Computed values

amorphous InGaZnO4 of low density (5.53 g/cm³), Zn atom (with a share of the trapped electrons; neighbours O at 1.94, 1.98 and 2.13 Å; nearest metal In at 2.52 Å; 2.7 Å from the defect) at an O vacancy holding one H (charge -1; as H on metal; the missing O was bonded to 1 In, 2 Ga and 1 Zn; nearest metals Ga at 1.8 Å, In at 2.5 Å, Ga at 2.5 Å, Zn at 2.7 Å and Zn at 2.9 Å) | LAK ΔSCF on r2SCAN geometries (remark: not checked against measurements; a learned potential made the glass; it may ionize in a larger cell; metals trap two of the electrons, and in HSE06 such forms are almost never as stable as charge +1; includes a lasting rearrangement of the glass; without the cell's charged background, about 0.2 eV higher per unit of positive charge) | zinc 2p core-level binding energy minus its mean value in the film without defects -0.51 eV